DFT results

[DFT-r2SCAN] CuAsO3(10-11) slab in No. 148, terminated by O over As and, on the other side, terminated by Cu over O: mean surface energy γ = 0.31 J m-2, average isotropic surface stress (positive = tensile) = 0.4 N/m
[r2SCAN+rVV10] ordered SnSe1.5S0.5(-111) slab in No. 2, terminated by Se over S: specific surface energy = 0.35 J m-2
[r2SCAN with HSE06 band edges] bixbyite In2O3, nitrogen dopant on an oxygen site (N_O): number of unpaired electrons per defect of charge +3 = 2, number of unpaired electrons per defect of charge +2 = 1, number of unpaired electrons per defect of charge +1 = 0.00, number of unpaired electrons per defect of charge 0 = 1, number of unpaired electrons per defect of charge -1 = 0.00
[r2SCAN with HSE06 band edges] monoclinic AlNbO4 in No. 12, niobium vacancy (V_Nb): number of unpaired electrons per defect of charge -5 = 0.00
[r2SCAN+U] Cs2Cr(SO4)2·6H2O in P21/c, (10-2) surface, ending in 2 H over O: calculated surface electronic gap = 1.98 eV
[DFT-r2SCAN] Ca4P2O(001) slab in No. 139, terminated by Ca over P, from the bulk band edges: valence band maximum below the vacuum level = 3.65 eV
[DFT-r2SCAN] delta-Ni3Sb(001) slab, terminated by NiSb over 2 Ni: specific surface energy = 1.13 J m-2
[DFT-HSE06] wurtzite ZnO, copper dopant on a zinc site neighboring an indium dopant on a zinc site (Cu_Zn–In_Zn): net spin moment at charge +1 = 1 Bohr magnetons, net spin moment at charge 0 = 0 Bohr magnetons
[r2SCAN+rVV10] Y5AlTe4(100) slab in No. 87, terminated by half a layer of YTe over YAl: work function φ = 3.51 eV
[r2SCAN with HSE06 band edges] zincblende GaAs, antimony dopant on a gallium site (Sb_Ga): number of unpaired electrons per defect of charge +2 = 0.00, number of unpaired electrons per defect of charge +1 = 1, number of unpaired electrons per defect of charge 0 = 0.00
[DFT-r2SCAN] CaGeSiO5(110) slab in No. 15, terminated by O over Ca: energy of filled surface states above the top of the valence band = 1.02 eV, depth of empty surface states below the conduction band minimum = 0.19 eV, average surface stress (fxx + fyy)/2 (positive in tension) = 2.7 N/m
[DFT-r2SCAN] kagome Fe3Sn2, Al as a dilute alloying solute (remark: it replaces Sn): dissolution enthalpy under solute-saturated conditions = 0.42 eV, solute misfit volume = -5.9 Å³ per solute atom, magnetic moment of the solute atom = -0.2 Bohr magnetons
[r2SCAN+rVV10] PdGeSe4 in No. 10: single-layer electron affinity = 5.25 eV, monolayer thickness t (top to bottom atomic plane) = 2.90 Å, repeat distance per layer in the bulk = 5.96 Å, minimum interatomic separation between neighbouring layers = 3.70 Å
[DFT-HSE06] Ba2TiS4 in No. 11, niobium dopant on a titanium site (Nb_Ti) (remark: further charges may be stable): (+/0) donor level above the valence band = 2.44 eV, (+/0) donor level below the conduction band = 0.86 eV
[r2SCAN+rVV10] AcH2At in No. 164: energy cost of exfoliation per unit area (ΔE_exf) = 14.9 meV/Å², E_exfoliation = 30 meV atom⁻¹, single-layer ionization energy (IE) = 6.22 eV
[DFT-r2SCAN] CaY3In2(211) slab in No. 51, terminated by YIn over CaY: work function φ = 3.37 eV